DFT results

| formula | symmetry | system | method | remark | result | experiment |
|---|---|---|---|---|---|---|
| Mo2SeTe3 | P3m1, No. 156 | +0.75% biaxial strain in the (0001) plane | DFT (LDA) | - | m_h* (harmonic average over directions) 1.543 m_e | - |
| Sn3Ge2SiN8 | Pm, No. 6 | - | DFT-PBEsol | doubtful | m_h* (harmonic average over directions) 1.957 m_e | - |
| Al2O3 (alumina) | Pna21, No. 33 | -1% biaxial strain in the (001) plane | DFT-PBEsol | - | m_h* (harmonic average over directions) 2.943 m_e; strain energy 2.461 meV per atom; average in-plane stress (σ_xx + σ_yy)/2 (tensile > 0) -4.362 GPa | - |
| BaSrZrSnO6 | F-43m | - | DFT-PBEsol | doubtful | m_h* (harmonic average over directions) 1.157 m_e | - |
| InGa2Al2As5 | I-4m2, No. 119 | +3% biaxial strain in the (001) plane | r²SCAN+D3(BJ) | - | m_h* (harmonic average over directions) 0.139 m_e | - |
| SiO2 | Ima2 | - | PBE+D3 | doubtful | m_h* (harmonic average over directions) 3.760 m_e | - |
| α-silicon nitride | - | +1% biaxial strain in the (0001) plane, other dimensions held | GFN1-xTB (tight binding) | - | m_h* (harmonic average over directions) 2.428 m_e | - |
| cubic zinc selenide | - | +2.4% biaxial strain in the (001) plane | rev-vdW-DF2 | - | m_h* (harmonic average over directions) 0.200 m_e | unstrained ZnSe (F-43m): hole mass 0.6 m_e (density-of-states) |
| MnPS3 | C2/m | -1.5% uniaxial strain along [010] | rev-vdW-DF2 | doubtful | m_h* (harmonic average over directions) 1.014 m_e | - |
| LuScSi2O7 | C2/c, No. 15 | C2 order with 33% unlike pairs | mBJ | - | m_h* (harmonic average over directions) 2.696 m_e | - |
| cubic PbHfO3 | Pm-3m | - | revTPSS | - | m_h* (harmonic average over directions) 0.451 m_e | - |
| Cd2ZnI6 | P-3m1, No. 164 | - | GLLB-SC | doubtful | m_h* (harmonic average over directions) 1.274 m_e | - |
| ZrHf3O8 | C222 | - | DFT-PBEsol | doubtful | m_h* (harmonic average over directions) 1.093 m_e | - |
| cubic strontium stannate | Pm-3m, No. 221 | - | DFT-PBEsol | doubtful | m_h* (harmonic average over directions) 0.991 m_e | - |
| MgZnCl4 | C2/m, No. 12 | +1.6% biaxial strain in the (100) plane | r²SCAN+D4 | doubtful | m_h* (harmonic average over directions) 2.070 m_e | - |
| Pb2TiSnO6 | P4/mmm, No. 123 | - | PBE+U | doubtful | m_h* (harmonic average over directions) 1.473 m_e | - |
| HfZrO4 (HZO) | Pc, No. 7 | +1.6% uniaxial strain along [010] | DFT-PBEsol | - | m_h* (harmonic average over directions) 2.073 m_e; strain energy 2.617 meV per atom; uniaxial stress (tension positive) 4.865 GPa | - |
| TaVO5 | P21/m, No. 11 | +1.5% biaxial strain in the (010) plane | DFT-PBEsol | - | m_h* (harmonic average over directions) 2.571 m_e; strain energy 4.344 meV per atom; average in-plane stress (σ_xx + σ_yy)/2 (tensile > 0) 3.739 GPa | - |
| AlGa3O6 | R3, No. 146 | - | DFT-PBE | - | m_h* (harmonic average over directions) 1.540 m_e | - |
| LiCuCl2 | P4/mmm | - | PBEsol+D3(BJ) | doubtful | m_h* (harmonic average over directions) 0.713 m_e | - |
| AlNbO4 (aluminum niobate) | P-4m2, No. 115 | - | optB88-vdW | doubtful | m_h* (harmonic average over directions) 1.053 m_e | - |
| Ti2N2O | Cmc21, No. 36 | - | DFT-PBEsol | doubtful | m_h* (harmonic average over directions) 1.752 m_e | - |
| GaAlAsP | Pm | -4.5% uniaxial strain along [010] | optB88-vdW | - | m_h* (harmonic average over directions) 0.229 m_e | - |
| Ag2TaNbO6 | R3 | - | DFT-PBE | doubtful | m_h* (harmonic average over directions) 2.089 m_e | - |
| In2Al3PAs4 | Cm | - | PBE+D3(BJ) | - | m_h* (harmonic average over directions) 0.393 m_e | - |
| YScAlInN4 | Cm, No. 8 | +2.4% uniaxial strain along [001] | DFT-r2SCAN | doubtful | m_h* (harmonic average over directions) 0.584 m_e | - |
| BaPbSn2O6 | P4/mmm, No. 123 | at 10 GPa | TPSS | doubtful | m_h* (harmonic average over directions) 1.341 m_e | - |
| LuAl2GaO6 | R3 | - | PBE+D3(BJ) | - | m_h* (harmonic average over directions) 1.942 m_e | - |
| InGaS2 | P-3m1, No. 164 | - | PBEsol+D3 | - | m_h* (harmonic average over directions) 0.287 m_e | - |
| LaPbAlZrO6 | F-43m, No. 216 | - | DFT (LDA) | - | m_h* (harmonic average over directions) 0.823 m_e | - |
| SnSi4C5 | P3m1 | - | DFT-PBE | - | m_h* (harmonic average over directions) 0.601 m_e | - |
| Se (selenium) | P3121, No. 152 | +0.75% biaxial strain in the (0001) plane | PBE+D3(BJ) | - | m_h* (harmonic average over directions) 0.237 m_e | unstrained Se (trigonal, P3121): hole mass 1.4 m_e (density-of-states) |